Computed values

ordered LaTa0.5Nb0.5O4 [Cm, #8]; hybrid DFT (HSE06); density 6.899 g/cm³; mean distance to the nearest neighbour 2.014 Å; lattice constant a 14.74 Å; lattice constant b 3.932 Å; lattice constant c 5.646 Å; β of the conventional cell 90.20 °
VSc3O6 [R-3, #148], Hf_V (site 2 of 2), 1 in every 4 substituted; DFT-PBEsol (remark: doubtful: two programs disagree under PBEsol); substitution energy -2.8 eV
NaLiTiF6 [P312]; DFT (LDA); volume 11 Å³/atom
Al2CoRh [Fm-3m, #225]; DFT-PBEsol; lowest optical phonon at the zone centre (negative if imaginary) 219.2 cm⁻¹
face-centered cubic Ir; DFT-PBEsol; density of states within about 0.2 eV of the Fermi level 0.897 states/eV per atom; mean Fermi velocity 8.010 10⁵ m/s
CuNi3 [C2/m, #12], Pd_Ni (next to 4 Cu and 8 Ni), 1 in every 27 substituted; DFT (r2SCAN); density of states within about 0.4 eV of the Fermi level 0.974 states/eV per atom; spin polarisation near the Fermi level -68.18 %; net spin moment of the cell 16.74 μB; largest spin moment on one atom 0.680 μB
scheelite WSrO4 [I41/a, #88], Ir_W, 1 in every 4 substituted; hybrid DFT (HSE06); theoretical gap between filled and empty levels 1.770 eV; net spin moment of the cell 1 μB; largest spin moment on one atom 0.454 μB
Ba2ZnAsSb [P21/m]; DFT-PBEsol; bulk modulus 30 GPa
TiCr2Ag2Se6 [P-31m, #162], (10-10)-oriented surface, slab thickness = 10.8 Å; DFT-PBEsol; density of states within about 0.2 eV of the Fermi level 0.164 states/eV per atom; spin polarisation near the Fermi level 97.68 %; largest spin moment on one atom 2.844 μB
Al6PdLa2 [P-3m1, #164], (10-10)-oriented surface, slab thickness = 10.5 Å; DFT (r2SCAN); mean distance to the nearest neighbour 2.706 Å; distance between the film's outermost nuclei 8.841 Å; shortest distance between two atoms 2.525 Å
Ru5La2Si4 [Fmmm, #69]; rSCAN; density of states within about 0.4 eV of the Fermi level 0.312 states/eV per atom
ordered Sr0.25Ca0.75Cu [P3m1, #156], (11-20)-oriented surface, slab thickness = 4.2 Å; SevenNet-l3i5 (machine-learned potential); surface energy 0.5 J/m2
AlW2NbN4 [Pm, #6], V_N× (site 1 of 4), 32-atom cell, μ_i = μ_i(pure element); DFT-PBEsol; formation energy 2.2 eV
NaCl-type ScSe, Ge_Sc, 1 in every 16 substituted; DFT-PBEsol; substitution energy 3.3 eV
Ni3RuY2P4 [P-4m2, #115], V_P× (site 1 of 3), 30-atom supercell; optB86b-vdW; density of states within about 0.4 eV of the Fermi level 0.520 states/eV per atom
YO [R-3m, #166], V_Y× (6-fold site), 28-atom supercell, Y-rich conditions; r2SCAN+D3(BJ)-ATM; formation energy 5.9 eV